DFT results

| formula | system | functional | on-site force constant of Ce (softest direction) [eV/Å²] | on-site force constant of Ce (intermediate direction) [eV/Å²] | on-site force constant of Ce (stiffest direction) [eV/Å²] |
|---|---|---|---|---|---|
| wurtzite AlN | Ce at the Al position, zero net charge, N↑ − N↓ = 1 | r2SCAN meta-GGA | 21.0 | 21.5 | 21.5 |